Crystal  System  Functional  Remark  Trap energy ET − EV for the +1/0 transition, with respect to the a-InGaZnO4 valence band [eV]
Ga-site Cu with added H close to the a-SiO2/a-InGaZnO4 interface  2.8 Å into the a-InGaZnO4 from interface 1  HSE  one site in one model; a metastable level; the glass itself may hold the carrier; not checked against measurements  0.71